Simulation summary

r²SCAN molecular dynamics gives a struck Al lattice atom in cubic AlSb (space group F-43m, cubic) (PKA coordinated by 4 Sb, 144-atom supercell, 0 K, recoil direction [-1 0.15 0.55], 46° from the direction to a bonded neighbor, impact parameter 1.2 Å with the Sb atom 5.0 Å ahead, single trajectory, PKA energy 20.6 eV) a potential energy over the perfect crystal's (at 36.29 fs) of 14.46 eV, a potential energy over the perfect crystal's (at 54.05 fs) of 7.17 eV, a potential energy over the perfect crystal's (at 82.38 fs) of 11.59 eV, a potential energy over the perfect crystal's (at 122.63 fs) of 12.55 eV, a potential energy over the perfect crystal's (at 182.13 fs) of 15.32 eV and a potential energy over the perfect crystal's (at 274.01 fs) of 14.75 eV.

r²SCAN molecular dynamics gives a recoiling F atom in AlF3 (α-AlF3 structure, bonded to 2 Al, 176-atom cell at 0 K, kicked along [0.76 0.24 -1 0.91], 28° from pointing at a bonded neighbour, on a line that passes 0.7 Å from the F atom 5.0 Å ahead, one trajectory after a recoil of 46.9 eV) a potential energy over the perfect crystal's (at 3.1 fs) of 6.99 eV, a potential energy over the perfect crystal's (at 4.15 fs) of 13.24 eV, a potential energy over the perfect crystal's (at 6.46 fs) of 17.32 eV, a potential energy over the perfect crystal's (at 9.32 fs) of 18.23 eV, a potential energy over the perfect crystal's (at 13.88 fs) of 20.76 eV and a potential energy over the perfect crystal's (at 20.44 fs) of 19.52 eV.

RPBE on r²SCAN geometries predicts that a struck S lattice atom in WS2 (2H polytype, bonded to 3 W, 168-atom cell at 0 K, r2SCAN+rVV10 lattice, recoil about 3° off [11-20] and 47° from a bonded neighbour, impact parameter 0.2 Å to the S atom 3.2 Å ahead, single trajectory at 24.8 eV recoil energy) (remark: not checked against measurements) has a potential energy over the perfect crystal's (at the trajectory's highest frame) of 19.30 eV.

r²SCAN molecular dynamics gives a struck As lattice atom in ordered In0.5Ga0.5As (CuAu-type ordered zinc blende, 2 Ga + 2 In nearest neighbours, 144-atom supercell, 0 K, PKA ≈3° from [-1-1-1] and 2° from the nearest bond, impact parameter 0.1 Å to the In atom 2.6 Å ahead along the path, single trajectory at E_PKA = 11.9 eV) a potential energy over the perfect crystal's (at 62.01 fs) of 2.56 eV, a potential energy over the perfect crystal's (at 91.34 fs) of 6.03 eV, a potential energy over the perfect crystal's (at 134.36 fs) of 7.75 eV, a potential energy over the perfect crystal's (at 201.86 fs) of 8.94 eV, a potential energy over the perfect crystal's (at 306.86 fs) of 8.08 eV and a potential energy over the perfect crystal's (at 451.32 fs) of 8.09 eV.

r²SCAN molecular dynamics predicts that a recoiling O atom in Si2N2O (sinoite structure, axes c < b < a, bonded to 2 Si, 200-atom cell at 0 K, kicked along [-0.39 1 -0.21], 48° from pointing at a bonded neighbour, on a line that passes 0.6 Å from the N atom 2.6 Å ahead, one trajectory after a recoil of 22.6 eV) has a potential energy over the perfect crystal's (at 2.73 fs) of 2.33 eV, a potential energy over the perfect crystal's (at 4.1 fs) of 4.31 eV, a potential energy over the perfect crystal's (at 5.52 fs) of 5.35 eV, a potential energy over the perfect crystal's (at 8.61 fs) of 6.63 eV, a potential energy over the perfect crystal's (at 12.83 fs) of 10.50 eV and a potential energy over the perfect crystal's (at 18.96 fs) of 12.56 eV.

r²SCAN molecular dynamics predicts that a struck B lattice atom in BN (hexagonal BN structure, atom with 3 N neighbours, 192 atoms at 0 K, lattice from r2SCAN+rVV10, recoil direction [-0.46 -0.54 1 -0.4] (46° from a bond), passing 1.0 Å from the N atom 1.0 Å along the path, one run with a 24.8 eV recoil) has a potential energy over the perfect crystal's (at 2.14 fs) of 3.43 eV, a potential energy over the perfect crystal's (at 3.22 fs) of 6.09 eV, a potential energy over the perfect crystal's (at 4.95 fs) of 8.00 eV, a potential energy over the perfect crystal's (at 6.88 fs) of 9.64 eV, a potential energy over the perfect crystal's (at 10.43 fs) of 13.71 eV and a potential energy over the perfect crystal's (at 15.55 fs) of 17.23 eV.

RPBE on r²SCAN geometries predicts that a struck O lattice atom in HfO2 (baddeleyite structure, monoclinic angle β = 99°, a < b < c, 0 K, cell size 192 atoms, knock-on atom 3-coordinated by hafnium, initial kinetic energy 22.6 eV, directed about 3° from [010] and 40° from one of its outward bond vectors, recoil axis offset 1.2 Å from the oxygen atom 2.5 Å ahead, single simulation) (remark: not checked against measurements) has a potential energy over the perfect crystal's (at the trajectory's highest frame) of 15.51 eV.

RPBE on r²SCAN geometries predicts that a recoiling Sb atom in GaSb (space group F-43m) (bonded to 4 Ga, 144-atom cell at 0 K, kicked along [0.32 -0.48 1], 26° from pointing at a bonded neighbour, on a line that passes 1.2 Å from the Ga atom 2.4 Å ahead, one trajectory after a recoil of 11.9 eV) (remark: not checked against measurements) has a potential energy over the perfect crystal's (at the trajectory's highest frame) of 8.28 eV.

r²SCAN gives a recoiling Se atom in WSe2 (2H polytype, bonded to 3 W, 150-atom cell at 0 K, at r2SCAN+rVV10's lattice, kicked about 3° off [10-10], 65° from pointing at a bonded neighbour, on a line that passes 1.5 Å from the W atom 3.9 Å ahead, one trajectory after a recoil of 51.4 eV) (remark: not checked against measurements) a potential energy over the perfect crystal's (at the trajectory's highest frame) of 40.50 eV.

HSE06 on r²SCAN geometries gives a struck S lattice atom in MoS2 (2H polytype, 3-fold Mo-coordinated, 150-atom supercell at 0 K, r2SCAN+rVV10 lattice constants, recoil ~3° off a bond axis, pointing away from that neighbour, 98° from the nearest bond direction, 133° from the c axis, impact parameter 0.2 Å to the S atom 4.8 Å ahead, single trajectory at a 9.09 eV recoil) (remark: not checked against measurements) a potential energy over the perfect crystal's (at the trajectory's highest frame) of 8.81 eV.

r²SCAN molecular dynamics predicts that a struck As lattice atom in cubic AlAs (space group F-43m, cubic) (single 13.1 eV recoil event, 4 Al nearest neighbours, 144-atom supercell at 0 K, initial velocity ~3° from [100] and 52° from the vector to one of those neighbours, aimed to miss the Al atom 4.3 Å ahead by 1.9 Å) has a potential energy over the perfect crystal's (at 62.31 fs) of 8.62 eV, a potential energy over the perfect crystal's (at 89.66 fs) of 10.12 eV, a potential energy over the perfect crystal's (at 133.49 fs) of 10.96 eV, a potential energy over the perfect crystal's (at 201.67 fs) of 10.70 eV and a potential energy over the perfect crystal's (at 303.93 fs) of 10.22 eV.

r²SCAN molecular dynamics gives a struck Ga lattice atom in hexagonal GaN (space group P63mc, hexagonal) (wurtzite phase, 51.4 eV PKA bonded to 4 N, 192 atoms, T = 0 K, launched ~3° off [10-10] and 59° off the vector to a bonded neighbor, aimed to miss the N atom 3.7 Å ahead by 0.6 Å, one MD run) a potential energy over the perfect crystal's (at 651.57 fs) of 22.64 eV.

r²SCAN molecular dynamics gives a recoiling Te atom in Sb2Te3 (tetradymite structure, bonded to 3 Sb, 140-atom cell at 0 K, at r2SCAN+rVV10's lattice, kicked about 3° off the line of one of its bonds, away from that neighbour, 86° from pointing at a bonded neighbour, 122° from the c axis, on a line that passes 1.2 Å from the Te atom 3.7 Å ahead, one trajectory after a recoil of 11.9 eV) a potential energy over the perfect crystal's (at 885.47 fs) of 5.50 eV.

HSE06 on r²SCAN geometries gives a recoiling Al atom in AlN (space group P63mc) (wurtzite structure, bonded to 4 N, 192-atom cell at 0 K, kicked along [-0.52 1 -0.48 0.13], 41° from pointing at a bonded neighbour, on a line that passes 0.4 Å from the Al atom 3.1 Å ahead, one trajectory after a recoil of 61.6 eV) (remark: not checked against measurements) a potential energy over the perfect crystal's (at the trajectory's highest frame) of 46.82 eV.

r²SCAN molecular dynamics predicts that a struck In lattice atom in cubic InP (space group F-43m, cubic) (single 11.9 eV recoil event, 4 P nearest neighbours, 144-atom supercell at 0 K, initial velocity ~3° from [111] and 3° from the vector to one of those neighbours, aimed to miss the P atom 2.5 Å ahead by 0.1 Å) has a potential energy over the perfect crystal's (at 834.96 fs) of 8.79 eV.

PBEsol on r²SCAN geometries predicts that a recoiling Si atom in SiO2 (α-quartz structure, bonded to 4 O, 180-atom cell at 0 K, kicked along [-0.41 0.18 0.24 -1], 51° from pointing at a bonded neighbour, on a line that passes 1.2 Å from the O atom 1.1 Å ahead, one trajectory after a recoil of 32.6 eV) (remark: not checked against measurements) has a potential energy over the perfect crystal's (at the trajectory's highest frame) of 22.36 eV.